Calculated properties

## cubic Y2O3 in Ia-3, Zn on Y's site, charge 0, spin 1/2, on the Y site with 6 O at a mean 2.28 Å, about C1 symmetry, nucleus: Y with 6 O at 2.23 to 2.37 Å, 2.37 Å from the atom with the most spin
r²SCAN on HSE06 geometries results
remark: a lower, rearranged state exists; the isotropic part lacks core polarization
isotropic part of the ⁸⁹Y hyperfine tensor: 5.36 MHz
anisotropic ⁸⁹Y hyperfine parameter b (A∥ = a + 2b): 0.21 MHz